Calculated properties

When polar orthorhombic (Pca21) HfO₂ with Sc on 12.5% of the cation sites and compensating vacancies on 3.12% of the O sites ((001) film at +2% biaxial strain, one quasi-random Hf28Sc4O62 cell, single domain, axis 1 the long one and 3 along the polarization as counted from fluorite) is calculated with LDA (remark: not checked against measurements), the piezoelectric tensor element e33 is -1.44 C m⁻², the piezoelectric tensor element e31 is -1.49 C m⁻², the piezoelectric tensor element e32 is -1.14 C m⁻², the piezoelectric tensor element e15 is -0.20 C m⁻² and the piezoelectric tensor element e24 is 0.50 C m⁻².
When gaseous SbH2(OEt) (name: ethoxodihydridoantimony) is calculated with ωB97X-D3(BJ), the distance from central Sb to ligand H is 1.714 Å, the R_Sb–O is 1.953 Å, the ∠H–Sb–H is 90 degrees and the H-Sb-O bond angle is 96 degrees.
When a self-supporting film (orientation (100), thickness 5.01 nm) of Cu (copper) in Fm-3m (28 atomic layers, 300 K, current along [011]) is calculated with PBEsol on rescaled r2SCAN geometries (remark: not checked against measurements), the ballistic conductance normalised to width is 75.7 G₀/nm, the ballistic conductance per unit cross-sectional area is 1.18 ×10¹⁵ S/m², the ballistic conductance per unit area relative to bulk is 0.994 and the (σ/τ)/(σ/τ)_bulk at equal constant τ is 0.964.
We ran detailed balance with unit sticking on optB88-vdW//rev-vdW-DF2 on Ta((CH3)3CN)(N(CH3)2)3 adsorbed on Si-terminated TaSi2(10-12) (remark: the same calculation in rev-vdW-DF2 missed its lab check on binding energies) and found that its lg(k_des/s⁻¹) at T = 200 °C is -2.1, its lg(k_des/s⁻¹) at T = 300 °C is 2.1 and its lg(k_des/s⁻¹) at T = 400 °C is 5.0.
We ran RPBE on the Al vacancy on fcc Al(111) (ideal cut) (remark: not checked against measurements) and found that its formation energy with respect to the bulk is 0.54 eV.
We ran r2SCAN on oxygen vacancy near the SiO₂/Si(110) interface (0.6 Å into the amorphous SiO2 from interface 2, at a site bonded to 2 Si, Fermi level at the VBM of Si, against O2 molecules) (remark: one site in one model; not checked against measurements) and found that its defect formation energy in charge state +1 is 7.28 eV and its defect formation energy in charge state 0 is 4.56 eV.
When the reaction [C2H3O2]* + MoCp2H2 → H* + [C2H3O2]MoH(C5H5)2* (MoCp2H2 = bis(cyclopentadienyl)dihydridomolybdenum) at a full inhibitor layer of acetic acid (bound by AcOH → C2H3O2* + ½ H2; 7.4 per nm²), less one molecule per cell, on W(110) (clean surface) (1.48 nm² cell, gas at 10 Pa) is calculated with transition-state theory on rev-vdW-DF2//r2SCAN+rVV10 (remark: not checked against measurements; from a constrained structure, not a true saddle; with estimated vibrations), the log10 of the surface reaction rate constant relative to the adsorbed state, k in s⁻¹, T = 250 °C is -62.4.
When MoF₅_ads on molybdenum (321) is calculated with rev-vdW-DF2 (remark: this method missed its lab check on binding energies; some starts fell apart, so it may be short-lived), the adsorption Gibbs free energy ΔG_ads(T, p) at T = 200 °C and p = 10 Pa, harmonic approximation is -3.27 eV, the adsorption Gibbs free energy ΔG_ads(T, p) at T = 300 °C and p = 10 Pa, harmonic approximation is -2.97 eV and the adsorption Gibbs free energy ΔG_ads(T, p) at T = 400 °C and p = 10 Pa, harmonic approximation is -2.68 eV.
We ran HSE06 on r2SCAN geometries on a Ga atom (bonded to 5 O; 3.79 Å from the defect) at an O vacancy (charge 0; the missing O was bonded to 3 Ga; nearest metals Ga at 1.6 Å, Ga at 1.6 Å, Ga at 2.4 Å, Ga at 3.2 Å and Zn at 3.4 Å) in amorphous InGaZnO_x (In/Ga/Zn molar ratio 1/2/1) (remark: such values missed their lab check; a learned potential made the glass) and found that its ⁷¹Ga quadrupolar coupling constant C_Q is 10.2 MHz.
We ran r2SCAN+rVV10 on the etch step ClF3(g) → Cl (on 3 Rh) + 2 F (each on 1 Rh) + F (on 3 Rh) (ClF3 breaking its Cl-F bond) on clean Rh(111) slab (0.99 nm² cell) (remark: not checked against measurements; no saddle was found; r2SCAN+rVV10's magnetism here may be an artefact) and found that its Ea from the initial state of the path is 0.00 eV.
We ran PBEsol on HSE06 geometries on a carbon substitutional on nitrogen (CN) in wurtzite aluminium nitride (charge 0, spin 1/2, about Cs symmetry, nucleus: Al with 3 N at 1.87 to 1.92 Å and 1 C at 1.95 Å, 1.95 Å from the atom with the most spin, mean of 2 alike) and found that its ²⁷Al nuclear quadrupole coupling constant (NQCC) is 4.36 MHz and its net unpaired spin inside the atomic Voronoi polyhedron is 0.020 electrons.
When an isolated pair of neutral Ni and Br atoms (lowest electronic state found, positive if the Br end is positive) is calculated with scalar-relativistic r2SCAN, the dipole moment μ at an interatomic distance of 2 Å is -3.52 D.
We ran HSE06 on r2SCAN geometries on an O atom (bonded to 3 Ga; 3.50 Å from the defect) at an O vacancy (charge 0; the missing O was bonded to 3 Ga; nearest metals Ga at 1.6 Å, Ga at 1.6 Å, Ga at 1.9 Å, Ga at 3.4 Å and Ga at 3.5 Å) in amorphous Ga₂O₃ (remark: such values missed their lab check; a learned potential made the glass) and found that its ¹⁷O quadrupolar coupling constant C_Q is 5.49 MHz.
We ran transition-state theory on rev-vdW-DF2//r2SCAN+rVV10 on the reaction AcOH → C2H3O2* + H* (by C-H scission; AcOH = acetic acid) on Co(0001) (clean surface) (0.84 nm² cell, gas at 10 Pa) (remark: this method missed its lab check on sticking probabilities; with estimated vibrations) and found that its log10 of the surface reaction rate constant relative to the adsorbed state, k in s⁻¹, T = 250 °C is 5.7.
We ran r2SCAN ΔSCF on a Zn atom (with a share of the trapped electrons; neighbours O at 1.99, 2.04 and 2.05 Å; nearest metal Zn at 2.37 Å; 2.03 Å from the defect) at interstitial H (charge -1; as a hydroxyl; nearest metals Zn at 2.0 Å, Zn at 2.2 Å, Zn at 2.6 Å, In at 2.6 Å and Zn at 2.7 Å) in amorphous In-Zn oxide (In:Zn = 1:3) (remark: not checked against measurements; a learned potential made the glass; it may ionize in a larger cell; metals trap two of the electrons, and in HSE06 such forms are almost never as stable as charge +1; without the cell's charged background, about 0.2 eV higher per unit of positive charge) and found that its Zn 2p core-level shift (CLS) from the mean Zn binding energy in the pristine film is -0.38 eV.
We ran r2SCAN on aluminum substituting for copper at the metastable Σ5 (310)[001] symmetric tilt GB in θ-CuAl₂ (substituting for Cu 2.7 Å from the boundary plane, one antisite atom per 0.91 nm²) (remark: not checked against measurements) and found that its segregation energy relative to a substitutional site in bulk CuAl₂ (negative = favorable segregation) is -0.07 eV.
We ran r2SCAN+rVV10 + transition-state theory with a kT/h prefactor on a silicon dangling bond with three silicon back bonds near the interface of HfO₂ on SiO₂/Si(001) (0.6 Å into the Si from interface 4, the lower (001) face of Si against SiO2, total charge 0, reaction: Si• + NH3 → Si-NH2 + H) (remark: one path at one site in one model; the released atom ends up bonded, not free; the bonds that change differ from those named; the products have a lower arrangement; not checked against measurements) and found that its base-10 logarithm of the reverse rate constant (s⁻¹) including zero-point energy at 125 °C is 9.8 and its base-10 logarithm of the reverse rate constant (s⁻¹) including zero-point energy at 400 °C is 11.3.
When the aqueous cleavage of the Si-Si bond of Si(OH)3-SiH2OH (a cluster model of silicon) by F⁻ (3 further explicit waters, etchant at 1 mol/L, associative path) is calculated with ωB97M-V/SMD//B3LYP-D4 (remark: this method missed its lab check; the change with temperature is unreliable; a lower path may exist), the Gibbs energy of activation at 80 °C taken as the largest increase from the reactants or any preceding minimum is 67.6 kJ mol⁻¹ and the base-10 logarithm of the per-bond Eyring rate in s⁻¹ at 80 °C and an etchant concentration of 1 mol L⁻¹ is 2.9.
When C₂H₂* → CHC* + H* on the Si-terminated C54-TiSi₂(111) surface is calculated with rev-vdW-DF2, the C-H bond length in the transition state (breaking bond) is 1.65 Å, the magnitude of the TS imaginary frequency with the slab atoms held fixed is 918 cm-1, the net adsorbate charge at the transition state from Bader analysis is -2.19 e and the ΔE_ZPE‡ for the forward reaction is -0.15 eV.
We ran ωB97M-V//ωB97X-D3(BJ) on the gas-phase dissociation MoCl3(OMe) → MoCl3 + OCH3 (remark: not checked against measurements) and found that its bond dissociation energy (BDE) at 0 K is 3.18 eV.
When gaseous CF3OCHF2 (name: difluoromethyl trifluoromethyl ether) is calculated with ωB97M-V//ωB97X-D3(BJ) (remark: the ion is at best metastable), the AIE is 12.57 eV.
When AlMe3 adsorbed on fluorinated wurtzite ZnO(0001), with 5.6 bridging F per nm² (coverage 0.92 per nm², intact) is calculated with rev-vdW-DF2//r2SCAN+rVV10 (remark: not checked against measurements; the slab has an unscreened polarization field; at best metastable, as a reacted form is lower in r2SCAN+rVV10; a bond of the surface opens), the adsorption energy relative to ½ Al2Me6 is -1.16 eV.
We ran PBEsol ΔSCF on r2SCAN+rVV10 geometries on a surface Si atom (bonded to 3 N, and to Cl of the adsorbate; 0.2 Å below the adsorbate-free surface's top heavy atom) beside the adsorbed product of the step HfCl4 → HfCl3* + Cl* on pristine β-Si₃N₄(0001) (coverage 0.67 per nm²) (remark: its lab check passed, but had no case like this; the surface is metastable, as it has a lower form; the product may have lower forms) and found that its BE(Si 2p3/2) relative to E_vac of the surface prior to adsorption (single-line experimental calibration) is 106.45 eV and its Si 2p3/2 chemical shift referenced to the substrate's own Si 2p3/2 line is -0.28 eV.
We ran transition-state theory on HSE06-D3(BJ)//r2SCAN+rVV10 on ethanethiol adsorbed on amorphous SiO2 with 4.1 OH per nm² (1.45 nm² cell) (remark: not checked against measurements; one patch of a glass that a learned potential made; the slab has a lower form) and found that its Ea(molecular desorption, 250 °C) in the Arrhenius rate law is 0.79 eV, its log10(k_des/s⁻¹) for molecular desorption at 150 °C is 6.6, its log10(k_des/s⁻¹) for molecular desorption at 250 °C is 8.5, its log10(k_des/s⁻¹) for molecular desorption at 350 °C is 9.7 and its log10(k_des/s⁻¹) for molecular desorption at 450 °C is 10.5.
We ran r2SCAN+rVV10 on a freestanding (110)-oriented tetragonal ZrO₂ (P42/nmc) thin film with a thickness of 6 cation layers (indexed on a 3.6 × 3.6 × 5.2 Å cell, 2×1 cell, bare, held to its symmetry) (remark: not checked against measurements; keeps its phase only while its symmetry is held) and found that its average metal–oxygen bond distance for surface O bonded to 2 cations is 1.98 Å, its mean net Bader charge of surface O coordinated to 2 metal atoms is -1.23 e, its average metal–oxygen bond distance for surface O bonded to 3 cations is 2.18 Å, its mean net Bader charge of surface O coordinated to 3 metal atoms is -1.37 e, its average metal–oxygen bond distance for surface O bonded to 4 cations is 2.26 Å and its mean net Bader charge of surface O coordinated to 4 metal atoms is -1.38 e.
We ran transition-state theory on rev-vdW-DF2//r2SCAN+rVV10 on the reaction O-H* + HfCl4 → O-HfCl3* + HCl on OH-functionalized 4H-SiC(0001) with one group on each top-layer Si atom (0.98 nm² cell, gas at 10 Pa) (remark: not checked against measurements; on the hexagonally stacked one of this polytype's two terraces; with estimated vibrations) and found that its Arrhenius activation energy for desorption of the gaseous product at 250 °C is 0.27 eV and its log10 k_des (k_des in s⁻¹) for the gaseous product at 250 °C is 12.0.
We ran PBEsol on HSE06 geometries on B on Si's site next to In on Si's site in diamond cubic Si in Fd-3m (charge -1, spin 1/2, about C3v symmetry) and found that its N↑ − N↓ summed over all B atoms is 0.19 electrons, its N↑ − N↓ summed over all In atoms is 0.08 electrons and its N↑ − N↓ summed over all Si atoms is 0.73 electrons.
We ran LAK on r2SCAN geometries on an In atom (neighbours O at 2.09, 2.13, 2.15, 2.19, 2.24 and 2.47 Å; nearest metal In at 3.27 Å; 5.08 Å from the defect) at an O vacancy (charge +1; the missing O was bonded to 4 In; nearest metals In at 2.0 Å, In at 2.3 Å, In at 2.4 Å, In at 2.8 Å and In at 4.0 Å) in amorphous In₂O₃ (remark: not checked against measurements; a learned potential made the glass; it may ionize in a larger cell; the isotropic part lacks core polarization; this form is never the stable one in HSE06) and found that its Fermi contact term for ¹¹⁵In is 94.0 MHz, its ¹¹⁵In HFCC (smallest-magnitude principal component) is 88.0 MHz, its A_mid(¹¹⁵In) (hyperfine principal value of intermediate magnitude) is 89.0 MHz and its principal value of A(¹¹⁵In) with the largest magnitude is 103 MHz.
We ran HSE06 on a vacant silicon site (VSi) in sinoite (disilicon dinitride oxide) (net spin 0 μB at charge -2 and 1 μB at charge -3, in a metastable form at charge -2) (remark: a lower electronic state was found; such values missed their lab check) and found that its energy released on relaxing charge state -2 from the equilibrium geometry of charge state -3 to its own is 2.02 eV and its energy released on relaxing charge state -3 from the equilibrium geometry of charge state -2 to its own is 3.76 eV.
When parallel-stacked bilayer WS₂ along the AbA BcB → AbA CaC sliding path (under a vertical pressure of 0.5 GPa, sites lettered from the bottom, anions in capitals) is calculated with r2SCAN+rVV10 (remark: this method missed its lab check), the Frenkel–Kontorova width of a shear-type domain wall is 4.13 nm.
We ran HSE06 (partly with r2SCAN force constants) + T-matrix and Boltzmann transport on a beryllium substitutional on gallium (BeGa) in ZnInGaO₄ (IGZO) in R3m (ordered model, charge -1, no free-carrier scattering, 1e20 defects/cm³, 300 K, relaxation-time approximation) (remark: the same calculation in r2SCAN missed its lab check on dopants that give free carriers; the defect's scattering is probably a little low; the real, disordered material conducts heat much less well) and found that its frequency up to which the spectral thermal conductivity integrates to 50% of κ_lat is 1.6 THz and its phonon mean free path (MFP) at which cumulative κ reaches 50% of the total is 230 nm.
We ran B3LYP-D4/C-PCM on the third intermediate in the aqueous cleavage of the Si-N bond of Si(NH2)3-NH2 (a cluster model of silicon nitride) by HO2⁻ (keeping its O-O bond) (3 further explicit waters, etchant at 1 mol/L, associative path; at this point: adduct) and found that its Si–N distance to the leaving group is 2.111 Å, its length of the new Si-O bond is 1.748 Å and its angle subtended at the central atom by the added group and the leaving group is 175 degrees.